Crystal, System, Theory, Remark, Result
gaseous CHClBrI, name: bromochloroiodomethane, G0W0@ωB97X-D3(BJ)//ωB97X-D3(BJ), not checked against measurements, "electron binding energy of occupied level 9, numbered downward from the highest with degenerate levels taken together 20.3 eV; electron binding energy of occupied level 10, numbered downward from the highest with degenerate levels taken together 22.7 eV; electron binding energy of occupied level 11, numbered downward from the highest with degenerate levels taken together 25.2 eV; electron binding energy of occupied level 12, numbered downward from the highest with degenerate levels taken together 27.7 eV"
gaseous GeH3(NHMe), name: (methylamino)germane, G0W0@ωB97X-D3(BJ)//ωB97X-D3(BJ), not checked against measurements, "electron binding energy of occupied level 9, numbered downward from the highest with degenerate levels taken together 21.8 eV; electron binding energy of occupied level 10, numbered downward from the highest with degenerate levels taken together 27.2 eV"